Simulation summary

Within vdW-DF-C09, HgZn2N6F6 in C2/m is found to have a calculated minimum vertical band gap of 3.570 eV.

Within hybrid DFT (HSE06), Tl2GeClBr5 in I4mm is found to have a calculated minimum vertical band gap of 2.002 eV.

Within hybrid DFT (HSE06), PbRb2I4 in C2/m is found to have a calculated minimum vertical band gap of 3.348 eV.

RhLiSe2 in P-3m1 (under an applied pressure of 4 GPa) was studied in PBE0, where its calculated minimum vertical band gap equals 2.278 eV.

Within hybrid DFT (HSE06), ZnCu2Ca2O2S2 in I4/mmm (ε_biax = -3% in the (100) plane) is found to have a calculated minimum vertical band gap of 2.643 eV.

Within optB88-vdW, CBr4 in Cmc21 is found to have a calculated minimum vertical band gap of 2.212 eV.

Ag3SO4F in P-43m (ε_biax = -3.6% in the (001) plane) was studied in TPSS, where its calculated minimum vertical band gap equals 1.841 eV.

Within PBE0, Sb2S7 in P-1 is found to have a calculated minimum vertical band gap of 2.733 eV.